{"compound": "EuBiVO5", "space_group": "P-1", "method": "DFT-r2SCAN", "magnetization M [μB per atom]": 0.9}
{"compound": "AlRuF6", "space_group": "R-3", "method": "DFT-r2SCAN", "magnetization M [μB per atom]": 0.1}
{"compound": "CoPdSe4", "space_group": "P21/c", "method": "DFT-r2SCAN", "magnetization M [μB per atom]": 0.2}
{"compound": "Ba2CuZnO2Se2", "space_group": "P3m1", "method": "DFT-r2SCAN", "magnetization M [μB per atom]": 0.1}